First-principles data

Compound  Space group  Case  Method  D(E) averaged from about 0.2 eV below to about 0.2 eV above E$_{F}$ [states/eV per atom]  Spin polarization near E$_{F}$ [%]  Maximum site-projected spin moment [μ_B]
Co1 Pt2 Ru1 Si4  #6  at 6 GPa  r2SCAN meta-GGA  0.184  23.95  0.235